DFT results

At the transition-state theory on HSE06-D3(BJ)//r2SCAN+rVV10 level, the reaction Mo(C6H6)(C6H6·H)* + H2 → MoH(C6H6)(C6H6·H)* + H* (with that H on an atom that held the fragment, and then MoC12H14 leaves to the gas) on amorphous SiO2 with 4.1 OH per nm², carrying the product of O-H* + Mo(C6H6)2 → O-Mo(C6H6)(C6H6·H)* (1.45 nm² cell, gas at 10 Pa) (remark: not checked against measurements; a lower path may exist; an upper limit; one patch of a glass that a learned potential made; the precursor's own reaction is doubtful; the slab has a lower form; with estimated vibrations) shows a log10 of the net rate per site in s⁻¹ at 150 °C, ignoring competing reactions of -5.1, a log10 of the net rate per site in s⁻¹ at 250 °C, ignoring competing reactions of -2.8, a log10 of the net rate per site in s⁻¹ at 350 °C, ignoring competing reactions of -1.6 and a log10 of the net rate per site in s⁻¹ at 450 °C, ignoring competing reactions of -0.9.